Computed values

| Compound | Symmetry | Case | Method | Substitution energy E_sub [eV] |
|---|---|---|---|---|
| ZrTi2SnS8 | P3m1, #156 | selenium-on-sulfur substitution (site 2 of 8), 1 in 24 | r2SCAN+rVV10 | 0.54 |
| ordered Ta2.5Nb1.5CN | P3m1, #156 | vanadium-on-niobium substitution (site 1 of 3), 1 in 12 | PBEsol | 0.34 |
| Ga7P6As | R3 | Si substituting for Ga (site 3 of 3), 1 in 14 | PBEsol | 1.33 |
| Sc3IrO | Cmcm | Se substituting for O, 1 in 6 | r²SCAN | 4.41 |